First-principles data

## HfO2 (Pca21), C on O's site next to interstitial H, charge 0, spin 1/2, on the O site with 3 Hf at a mean 2.10 Å, about C1 symmetry, nucleus: Hf with 6 O at 2.05 to 2.27 Å and 1 C at 2.27 Å, 2.27 Å from the atom with the most spin
PBEsol on HSE06 geometries results
remark: this charge is never the stable one; the electron may be partly the host's own; the isotropic part lacks core polarization
isotropic ¹⁷⁷Hf hyperfine coupling a: 60.1 MHz
axial ¹⁷⁷Hf hyperfine coupling b (A∥ = a + 2b): 7.04 MHz